Calculated properties

## Al8Nb4ZrHf (P4/mmm, No. 123)
BEEF-vdW results
V/N: 17.6 Å³/atom

## Ti3Nb2C5 (R-3m, No. 166), neutral interstitial N atom, calculated in a cell of 40 atoms
r2SCAN results
density of states N(E) averaged over approximately EF ± 0.4 eV: 0.271 states/eV per atom

## In2NbHf5 (C2/m, No. 12), Zn dopant on an In site, substituted fraction x = 1/8
SevenNet-0 (machine-learned potential) results
substitution energy: 0.14 eV

## Zn2MgN2 (P-3m1, No. 164), (10-11) facet, 10.2 Å thick layer
HSEsol results
remark: doubtful: it includes the strain energy of another functional's geometry
surface energy: 1.25 J m-2